Simulation summary

Task: estimate the r²SCAN+D3(BJ) result for Bi4Sb4Se6Te5S (Pm) (remark: doubtful: it includes the strain energy of another functional's geometry).
Answer: Bi2Sb2Se3Te3–Bi2Sb2Se3S3 mixing energy (R3m endmembers as reference) -4.462 meV atom⁻¹